monoclinic La2 Mn1 S6 Ti1 [No. 14] / r2SCAN meta-GGA / single-crystal elastic constant C46: 2.4 GPa